[RPBE//r2SCAN+rVV10] Ir(111) at a terrace loading of 1.0 Cl/nm², etch step *IrCl2 + *Cl → IrCl3(g) (the Ir is an adatom, and takes Cl from the terrace), 1.02 nm² supercell (remark: not checked against measurements; other bonds change too; the initial surface has a lower form): reaction energy (to the adsorbed products, before desorption) = 0.43 eV
[rev-vdW-DF2] bond scission in CHC* to give CH* and a carbon adatom on the Al-terminated (110) facet of γ-TiAl (remark: not checked against measurements): reaction energy (each species adsorbed separately) = -0.14 eV
[optB88-vdW//rev-vdW-DF2] RhF* dissociation to Rh* and F* on the Rh(111) surface (remark: this method puts whole depositions too far uphill): reaction energy (each species adsorbed separately) = 0.60 eV
[rev-vdW-DF2] the reaction AlH(CH3)2Cl* + ScCl2* → Al(CH3)2Cl* + ScHCl2* on Al/Sc-terminated Al3Sc(111) (remark: this method puts whole depositions too far uphill): reaction energy (each species adsorbed separately) = -0.13 eV
[rev-vdW-DF2 on r2SCAN+rVV10 geometries] SiOₓ (amorphous, x = 1.5, cell formula Si44O66), reaction Si-Si + H2O → Si-OH + H-Si of one molecule with one Si-Si bond, site-averaged over 2 representative bonds (remark: the same calculation in r2SCAN+rVV10 missed its lab check on reaction energies; the glass is a bond-switching model; many such bonds gave no path): reaction energy (from the free gas and the empty glass, negative if favourable) = -0.30 eV
[rev-vdW-DF2] reaction Ru(C2H5)Cp(CO)2* + O* → Ru(C2H5)(CO)2* + cyclo[CH(O)CHCHCHCH]* on Ru(0001) (remark: this method puts whole depositions too far uphill): reaction energy (each species adsorbed separately) = 0.22 eV
[r2SCAN on r2SCAN+rVV10 geometries] GeS2 (amorphous), reaction Ge-S + HF → Ge-F + H-S of one molecule with one Ge-S bond, search over bonds of this kind, lowest result (remark: the same calculation in r2SCAN+rVV10 missed its lab check on reaction energies; a learned potential made the glass; the attacked bond doesn't fully break): reaction energy (from the free gas and the empty glass, negative if favourable) = -0.71 eV
[r2SCAN+rVV10//rev-vdW-DF2] HCOOH* dissociation into HCO* and OH* on Br-precovered Mo(110) (5.3 Br/nm²), supercell area of 1.12 nm² (remark: not checked against measurements; the layer rearranges into a higher form than its reference, and a lower one may exist): reaction energy (each species adsorbed separately) = -1.50 eV
[r2SCAN+rVV10] pristine GaN(10-10), etch step COF2(g) → COF (on 1 Ga and 1 N) + F (on 1 Ga) (COF2 breaking its C-F bond), cell area 0.99 nm² (remark: not checked against measurements): reaction energy (from the separated reactants to the product) = -3.77 eV
[r2SCAN+rVV10] bare Cu(111), reaction HfI4 → HfI3* + I* at a full inhibitor layer of ethanol (bound by EtOH → C2H5O* + ½ H2; 4.7 per nm²), 1.48 nm² cell (remark: not checked against measurements; a product has no bond to the surface, and might desorb; includes a rearrangement of the surface; the inhibitors move aside, over an unknown barrier): reaction energy (from the separated reactants to the adsorbed products) = -2.35 eV
[r2SCAN+rVV10//rev-vdW-DF2] surface reaction CH3C(CH2)CH2_ads → CH3C(CH)CH2_ads + H_ads on single-crystal W(110) (remark: not checked against measurements): reaction energy (each species adsorbed separately) = -0.56 eV
[RPBE//rev-vdW-DF2] reaction of adsorbed NbCl5 with adsorbed H to form adsorbed NbCl4 and adsorbed HCl on the Si-terminated (10-12) facet of NbSi2 (remark: this method puts whole depositions too far uphill): reaction energy (each species adsorbed separately) = 0.69 eV